DFT results

r2SCAN meta-GGA run on reduced-density amorphous InGaZnO4 (ρ = 5.24 g cm⁻³), Zn atom (with a share of the trapped electrons; neighbours O at 1.97, 2.09 and 2.11 Å; nearest metal Ga at 2.49 Å; 1.76 Å from the defect) at an O vacancy (charge 0; the missing O was bonded to 1 In, 1 Ga and 1 Zn; nearest metals Ga at 1.4 Å, Zn at 1.8 Å, In at 2.2 Å, Zn at 3.0 Å and In at 3.5 Å) (remark: a learned potential made the glass) finished: additional s electron count in the atom's sphere compared with its defect-free value = 0.07
r2SCAN meta-GGA run on a-In–Ga–Zn–O with cation ratio In:Ga:Zn = 10:1:1, In atom (with a share of the trapped electrons; neighbours O at 2.09, 2.10 and 2.17 Å; nearest metal In at 3.01 Å; 1.44 Å from the defect) at an O vacancy (charge 0; the missing O was bonded to 3 In; nearest metals In at 1.4 Å, In at 2.1 Å, In at 2.2 Å, In at 3.2 Å and In at 3.6 Å) (remark: a learned potential made the glass) finished: additional s electron count in the atom's sphere compared with its defect-free value = 0.14
r2SCAN meta-GGA run on amorphous In-Ga-Zn oxide (In:Ga:Zn = 3:1:1), Ga atom (with a share of the trapped electrons; neighbours O at 1.86, 1.89 and 1.94 Å; nearest metal In at 2.71 Å; 1.7 Å from the defect) at an O vacancy (charge 0; the missing O was bonded to 3 In and 1 Ga; nearest metals In at 1.7 Å, Ga at 1.7 Å, In at 2.6 Å, In at 2.8 Å and In at 3.5 Å) (remark: a learned potential made the glass) finished: additional s electron count in the atom's sphere compared with its defect-free value = 0.07
r2SCAN meta-GGA run on a-In–Ga–Zn–O with cation ratio In:Ga:Zn = 5:1:6, Zn atom (with a share of the trapped electrons; neighbours O at 1.93, 2.03 and 2.08 Å; nearest metal In at 2.59 Å; 4.19 Å from the defect) at interstitial H (charge -1; as a hydroxyl; nearest metals In at 2.6 Å, Zn at 2.6 Å, In at 2.7 Å, Zn at 2.7 Å and In at 2.8 Å) (remark: a learned potential made the glass; the structure isn't a minimum in HSE06; it may ionize in a larger cell; metals trap two of the electrons, and in HSE06 such forms are almost never as stable as charge +1) finished: additional s electron count in the atom's sphere compared with its defect-free value = 0.07